| compound | space group | system | functional | remark | result |
|---|---|---|---|---|---|
| Mo(110) (clean surface) | - | reaction MoCl5 → MoCl4* + Cl* at a full inhibitor layer of imidazole (bound by imidazole → C3H3N2* + ½ H2; 5.9 per nm²), lateral cell area: 1.54 nm² | optB88-vdW//r2SCAN+rVV10 | not checked against measurements | transition-state energy referenced to the reactants at infinite separation -1.64 eV; reaction energy with the products still adsorbed, referenced to the separated reactants -2.90 eV |
| amorphous InGaZnO4 | - | In atom (neighbours O at 2.02, 2.11, 2.11, 2.18 and 2.34 Å; nearest metal Ga at 2.90 Å; 2.34 Å from the defect) at an O vacancy (charge +1; the missing O was bonded to 3 In and 1 Zn; nearest metals Zn at 1.8 Å, In at 2.0 Å, In at 2.3 Å, In at 2.5 Å and Ga at 3.6 Å) | HSE06 on r2SCAN geometries | not checked against measurements; a learned potential made the glass; this method's Ga and In couplings were 30 to 70% too small in two measured radicals; the isotropic part lacks core polarization; this form is never the stable one in HSE06 | isotropic ¹¹⁵In HFCC 289 MHz; principal hyperfine parameter Aii of ¹¹⁵In (smallest in magnitude) 272 MHz; principal value of A(¹¹⁵In) with the second-largest magnitude 273 MHz; ¹¹⁵In hyperfine interaction along the principal axis of strongest coupling 322 MHz |
| wurtzite GaN | No. 186 | Li-O pair (Li_Ga–O_N), lowest-energy structure taken separately for each charge | HSE06 | not checked against measurements | charge-state +1 relaxation volume, Fermi level pinned to the valence band edge 3.4 Å^3; V_rel (q = +1, EF = CBM) 9.5 Å^3; rate of change of the formation energy with equibiaxial tensile strain in (001), charge +1, Fermi level at the top of the valence band -112 meV/%; rate of change of the formation energy with uniaxial-stress tensile strain along [100], q = +1, Fermi energy at the valence band edge, lowest value over orientations -58 meV/%; maximum strain derivative of the defect formation energy over orientations, uniaxial tension along [100], charge state +1, Fermi level at the VBM -11 meV/% |
| vapor-phase elimination of atomic O from IrOF3 to give IrF3 | - | - | ωB97M-V//ωB97X-D3(BJ) | not checked against measurements; unsure, as CCSD(T) disagrees | bond strength (BDE, 0 K) 3.70 eV |
| Ti vacancy in a stack of amorphous HfO2 between Ti3AlC(001) electrodes | - | electrode surface layer at interface 1, site coordination 4 Al + 1 C + 1 O, 7.2×10¹³/cm² | r2SCAN | one site in one model; includes a wider rearrangement of the stack; far spins add noise; not checked against measurements | formation energy at the electrode's Fermi level (against hcp Ti) 2.75 eV |
| ZnO | No. 186 | γ-line for a rigid shift of 1/3[-12-10] on the (10-10) plane, glide-plane interlayer distance 1.86 Å, biaxially compressed by 2% parallel to the slip plane | PBEsol on r2SCAN geometries | not checked against measurements | γus (normal relaxation only) 935 mJ/m² |
| Si(100)-(2×1) bearing one H and one OH per dimer, with the OH groups lined up along one side of the row | - | etch step (*Si)2(*SiH)Si(OH) + H2O(g) → (*Si)(*SiH)Si(OH)2 + *SiH (H2O breaking the Si-Si back bond), lateral cell area of 1.18 nm² | RPBE//r2SCAN+rVV10 | not checked against measurements | E_ads before reaction (negative = bound) -0.28 eV; ΔE_rxn (separated reactants → product) 0.08 eV |
| pristine m-WO3(001) | - | ordered monolayer of the sulfonic acid C12H26O3S (R-SO3H → RSO3* + H*, R = dodecyl, H* on a surface anion), Γ = 1.84 molecules nm⁻², 1/cell | r2SCAN+rVV10 on rev-vdW-DF2 geometries | not checked against measurements; protons moved, so the layer isn't quite the equation's product | grafting energy per molecule from the vapour onto the ungrafted surface (favourable when negative) -2.24 eV |
| GaAs | No. 216 | interstitial copper atom at an extrinsic-type stacking fault lying in the (111) plane, defect charge of +1 | PBEsol on rescaled r2SCAN geometries (VASP) | not checked against measurements; uncertain by about 0.005 eV from the potential step across the fault | ΔE_seg (most stable site in or adjacent to the polar fault vs. the side where the guest is lower in energy, < 0 if bound) 0.000 eV |
| *CH2CCH → *CH2CC + *H on the Al/Ir-terminated IrAl(110) facet | - | - | rev-vdW-DF2 | this method missed its lab check; a much lower path may exist | Ea from the adsorbed reactant 1.46 eV |
| gas-phase dissociative ionization e⁻ + MoOCl(OMe) → MoO(OMe) + Cl⁺ + 2 e⁻ | - | - | ωB97M-V//ωB97X-D3(BJ) | not checked against measurements | thermochemical threshold at 0 K 17.33 eV |
| AlRu | No. 221 | N bound to the Ru vacancy, N adjacent to 2 Al and 3 Ru | r2SCAN+rVV10 on rescaled r2SCAN geometries | not checked against measurements | vacancy trapping energy of interstitial nitrogen neglecting zero-point energy (positive when trapping is favorable) 0.33 eV; vacancy trap binding energy for the nitrogen interstitial (attraction positive, r2SCAN ZPVE included) 0.33 eV |